Calculations on valence-band holes in corundum-type Nb<sub>2</sub>Mg<sub>4</sub>O<sub>9</sub> with HSE06+SOC yield a maximum S²σ/τ at 300 K of 17 ×10¹⁰ W/(m K² s), a maximum S²σ/τ at 600 K of 24 ×10¹⁰ W/(m K² s) and a maximum S²σ/τ at 900 K of 23 ×10¹⁰ W/(m K² s).

With r2SCAN, we obtain for orthorhombic ZrSe (Pnma) a Zr phonon band center of 165 cm⁻¹ and a Se phonon band center of 169 cm⁻¹.